{"compound": "niobium monoxide (NbO)", "space_group": "Pm-3m", "method": "DFT (r2SCAN)", "density of states within about 0.2 eV of the Fermi energy [states/eV per atom]": 0.340, "direction-averaged ω_p [eV]": 5.350, "direction-averaged ρλ [10⁻¹⁶ Ω m²]": 11.32}
{"compound": "Ir4SeS3F4", "space_group": "R3m", "method": "HSE06+D3", "calculated energy band gap [eV]": 2.50}
{"compound": "Li10N3Br", "space_group": "P-6m2", "system": "(0001) in-plane biaxial strain of -1%", "method": "r2SCAN+D3(BJ)", "calculated energy band gap [eV]": 1.92}
{"compound": "AlGaO3", "space_group": "Cmc21", "method": "SevenNet-l3i5+D3(BJ) (machine-learned potential)", "cell volume per atom [Å³ per atom]": 10.1}
{"compound": "Ga3AlAs2Sb2", "space_group": "R3m", "system": "under uniaxial strain of -1% in the [1-100] direction", "method": "DFT (PBEsol)", "a [Å]": 4.152, "c [Å]": 40.92, "calculated density [g/cm³]": 5.098, "average nearest-neighbor distance [Å]": 2.515, "d_min(Ga–first shell) [Å]": 2.459, "distance from Ga to its farthest first-shell neighbor [Å]": 2.650}
{"compound": "Ba2MgAl7", "space_group": "P-4m2", "method": "DFT-LDA", "cell volume per atom [Å³ per atom]": 23.1}
{"compound": "CaLu2AlO", "space_group": "P4/mmm", "method": "hybrid DFT (HSE06)", "density of states within about 0.2 eV of the Fermi energy [states/eV per atom]": 0.404, "G_H [GPa]": 55.85, "aggregate Young's modulus Y (VRH) [GPa]": 134.4, "elastic stiffness constant C11 [GPa]": 152.7, "elastic stiffness constant C12 [GPa]": 58.71, "elastic stiffness constant C13 [GPa]": 32.10}
{"compound": "La2GaTe", "space_group": "R-3m", "method": "DFT (PBEsol)", "lowest Γ-point phonon frequency excluding acoustic modes (imaginary reported as negative) [1/cm]": 95.14, "basal-plane ρ_e-ph at 300 K [micro-ohm cm]": 80.34, "phonon-limited electrical resistivity ρ_c at 300 K [micro-ohm cm]": 197.3, "electron-phonon coupling strength λ": 0.541, "electronic mean free path at T = 300 K [nm]": 2.808}